| Compound | Space group | Case | Functional | Remark | Result |
|---|---|---|---|---|---|
| wurtzite GaN | P63mc | Ca on Ga's site next to Sc on Ga's site, charge 0, spin 1/2, about C1 symmetry | r²SCAN on HSE06 geometries | - | net unpaired spin on all calcium atoms combined 0.04 electrons; net unpaired spin on all gallium atoms combined -0.03 electrons; net unpaired spin on all nitrogen atoms combined 0.99 electrons; net unpaired spin on all scandium atoms combined 0.00 electrons |
| ordered In$_{0.75}$Al$_{0.25}$As | P$\bar{4}$3m | calcium substituting for aluminum, ordered alloy | r²SCAN+rVV10 | this charge state isn't settled | Ca–As nearest-neighbour bond length for charge 0 2.80 Å; displacement of Ca from the lattice site in charge state 0 0.45 Å |
| Zn diffusion along the symmetric tilt grain boundary of hcp Ru with boundary plane (11$\bar{2}$1) and tilt axis [1$\bar{1}$00] | - | - | PBEsol | the same calculation in r2SCAN missed its lab check | solute segregation energy from the preferred site in bulk ruthenium (negative for binding) -0.62 eV |
| amorphous Al$_{2}$O$_{3}$ with 7.2 OH groups/nm² | - | Zr atom (bonded to 3 N and 5 C) of intact adsorbed ZrCp(NMe2)3, areal coverage of 0.45 per square nanometer | HSE06 ΔSCF on r²SCAN+rVV10 geometries | its lab check passed, but had no case like this; one small patch, and a learned potential made the glass; the surface is metastable, as it has a lower form; its calibration, in a metal, may not carry over; at best metastable, as a reacted form is lower; a bond of the surface opens; less sure for a transition metal in a compound | E$_{B}$(Zr 3d5/2) (adsorbate-free surface E$_{vac}$ = 0, calibrated to one experimental line) 186.32 eV |
| LiNbO3-type lithium metatantalate | - | nickel substituting for lithium | r²SCAN with HSE06 band edges | a further charge may be stable; this method missed its lab check | most positive stable charge 3 e; q$_{min}$ (lowest stable charge state) -1 e |
| near-interface Ga vacancy, Al$_{2}$SiO$_{5}$ on (0001) GaN | - | depth 3.5 Å in the GaN, Ga-polar (0001) face against Al$_{2}$SiO$_{5}$, interface 1 | HISS | one site in one model; the same calculation in HSE06 missed its lab check | (-2/-3) charge transition level above the VBM of GaN 2.90 eV |
| sinoite (disilicon dinitride oxide) | - | boron substituting for silicon paired with phosphorus substituting for silicon, charge -1, spin 1/2, about C1 symmetry, nucleus: N with 3 Si at 1.71 to 1.75 Å, 3.03 Å from the atom with the most spin | DD-PBE0 on HSE06 geometries | this charge is never the stable one | a$_{iso}$(¹⁴N) 17.2 MHz; axial part b of the ¹⁴N hyperfine interaction (A∥ = a$_{iso}$ + 2b) 1.51 MHz; ¹⁴N nuclear quadrupole coupling constant -2.38 MHz; Voronoi spin population of the atom 0.049 electrons |
| bare GaSb(110) surface | - | neutral N atom on Sb's site, surface cell area 1.58 nm² | rev-vdW-DF2//r²SCAN+rVV10 | r2SCAN+rVV10 missed its lab check | segregation energy from the sixth atomic layer to the top atomic layer, negative if favourable -0.47 eV; subsurface segregation energy from layer 6 to layer 2, negative if favored -0.46 eV; E$_{seg}$ (layer 6 → layer 3), negative if favorable 0.06 eV; layer-6-to-layer-4 segregation energy, negative values favour segregation -0.09 eV |
| Y diffusion along the Rh(111)/O-terminated α-quartz SiO$_{2}$(0001) coincidence interface | - | 13:4 coincidence cell, rotation angle 13.9°, SiO$_{2}$ strained by -1.5% and -1.5% | RPBE | the same calculation in r2SCAN missed its lab check; an idealized interface; metastable, as the host can rebuild around the defect; the defect probably lies lower away from the interface | activation energy in the easiest direction minus the bulk value 0.47 eV; Q$_{gb}$ − Q$_{v}$ + E$_{seg}$ (minimum over directions, E$_{seg}$ < 0 for segregation) -4.45 eV |
| monoclinic ZrO2 | P21/c | C on O's site next to Mg on Zr's site, charge -2, on the O site with 3 Zr at 2.05 to 2.16 Å | r²SCAN | such values missed their lab check, which had only other elements | defect-induced change in the 3d binding energy of one zirconium atom 2.2 Å from the center of the defect (initial-state model, relative to the perfect crystal) -0.71 eV; defect-induced change in the 3d binding energy of one zirconium atom 2.3 Å from the center of the defect (initial-state model, relative to the perfect crystal) -0.97 eV; defect-induced change in the 3d binding energy of one zirconium atom 3.7 Å from the center of the defect (initial-state model, relative to the perfect crystal) -0.62 eV |
| the gas-phase dissociation VH(vinyl)3⁺ (rearranged) → VH(vinyl)2 + C2H3⁺ | - | - | ωB97M-V//ωB97X-D3(BJ) | not checked against measurements; unsure, as CCSD(T) disagrees | dissociation energy at 0 K 6.39 eV |
| β-Si3N4(0001) with 6.0 NH2 and 6.0 NH per nm² | - | band of the Si-N stretch of NH2 bonded to Hf and Si (4 modes per cell) at the reacting site before the step N-HfCl(NH2)2* + NH3 → N-Hf(NH2)3* + HCl (earlier: HfCl4 binds at N-H and loses Cl as HCl, then NH3 replaces the grafted group's Cl with NH2, releasing HCl (twice)), 1.5 nm² cell | PBEsol | not checked against measurements; less sure, as it couples to atoms that were held | infrared intensity per cell for polarization perpendicular to the surface 16 km/mol |